Simulation summary

| Formula | Symmetry | Functional | Mean atomic volume [Å^3/atom] |
|---|---|---|---|
| Hf2TiO6 | Immm, No. 71 | SevenNet-0 (machine-learned potential) | 10 |